Simulation summary

At the DFT-r2SCAN level, Sr2Ge3 (Cmcm) (remark: elastically unstable) shows a mass per unit volume of 4.80 g/cm³.
At the r2SCAN+rVV10 level, P₂TeS₈ (C2/m, no. 12) shows a mass per unit volume of 2.56 g/cm³.